With mTASK, we obtain for GaAlS2Se [No. 36] a reciprocal of the direction-averaged inverse hole effective mass of 1.044 m_0.